First-principles data

Formula, Case, Functional, Remark, QTAIM charge on B [e], Approx. partial volume V_B [Å3], Δr_max over all host atoms (found for Si) [angstrom]
added boron atom in amorphous TiSi, "in one cell, at the most stable site, with nearby atoms Si 2.00, Si 2.04, Si 2.04, Ti 2.34, Ti 2.47, Ti 2.49, Ti 2.54, Ti 2.60, Ti 2.74 Å away", DFT-r2SCAN, a learned potential made the glass, -2.05, 2.9, 0.64